When the gas-phase reaction MgCp(vinyl) → MgCp + vinyl is calculated with a collision-limit estimate on ωB97M(2)//PBE0-D3(BJ) (remark: not checked against measurements), the upper limit of log10 k∞ (k∞ in s⁻¹) at 200 °C is -15.2, the upper limit of log10 k∞ (k∞ in s⁻¹) at 300 °C is -9.5 and the upper limit of log10 k∞ (k∞ in s⁻¹) at 400 °C is -5.4.
When the gas-phase reaction TeMe(OSiMe3) → TeMe + OSiMe3 is calculated with a collision-limit estimate on PBE0-D3(BJ) (remark: not checked against measurements; spin-orbit coupling is treated only roughly), the upper limit of log10 k∞ (k∞ in s⁻¹) at 200 °C is -10.2, the upper limit of log10 k∞ (k∞ in s⁻¹) at 300 °C is -5.1 and the upper limit of log10 k∞ (k∞ in s⁻¹) at 400 °C is -1.6.
When the gas-phase reaction GeMeF3 → GeMeF2 + F is calculated with a collision-limit estimate on r2SCAN-D4//PBE0-D3(BJ) (remark: not checked against measurements), the upper limit of log10 k∞ (k∞ in s⁻¹) at 200 °C is -40.5, the upper limit of log10 k∞ (k∞ in s⁻¹) at 300 °C is -30.3 and the upper limit of log10 k∞ (k∞ in s⁻¹) at 400 °C is -23.1.
When the gas-phase reaction AuCl(NH3) → AuCl + NH3 is calculated with a collision-limit estimate on ωB97M-V//PBE0-D3(BJ) (remark: not checked against measurements), the upper limit of log10 k∞ (k∞ in s⁻¹) at 200 °C is -2.6, the upper limit of log10 k∞ (k∞ in s⁻¹) at 300 °C is 0.9 and the upper limit of log10 k∞ (k∞ in s⁻¹) at 400 °C is 3.3.
We ran a collision-limit estimate on ωB97M(2)//PBE0-D3(BJ) on the gas-phase reaction Ba(iPrCp)2 → Ba(iPrCp) + iPrCp (remark: not checked against measurements) and found that its upper limit of log10 k∞ (k∞ in s⁻¹) at 200 °C is -20.4, its upper limit of log10 k∞ (k∞ in s⁻¹) at 300 °C is -13.1 and its upper limit of log10 k∞ (k∞ in s⁻¹) at 400 °C is -8.0.
We ran a collision-limit estimate on CCSD(T)//PBE0-D3(BJ) on the gas-phase reaction [LiBr]2 → 2 LiBr (remark: not checked against measurements) and found that its upper limit of log10 k∞ (k∞ in s⁻¹) at 200 °C is -5.8, its upper limit of log10 k∞ (k∞ in s⁻¹) at 300 °C is -2.0 and its upper limit of log10 k∞ (k∞ in s⁻¹) at 400 °C is 0.7.
When the gas-phase reaction AlCl2(NHMe) → AlCl2 + NHMe is calculated with a collision-limit estimate on r2SCAN-D4//PBE0-D3(BJ) (remark: not checked against measurements), the upper limit of log10 k∞ (k∞ in s⁻¹) at 200 °C is -23.7, the upper limit of log10 k∞ (k∞ in s⁻¹) at 300 °C is -16.3 and the upper limit of log10 k∞ (k∞ in s⁻¹) at 400 °C is -11.1.
We ran a collision-limit estimate on ωB97M(2)//PBE0-D3(BJ) on the gas-phase reaction [Ga(SMe)3]2 → 2 Ga(SMe)3 (remark: not checked against measurements) and found that its upper limit of log10 k∞ (k∞ in s⁻¹) at 200 °C is 6.6, its upper limit of log10 k∞ (k∞ in s⁻¹) at 300 °C is 8.7 and its upper limit of log10 k∞ (k∞ in s⁻¹) at 400 °C is 10.2.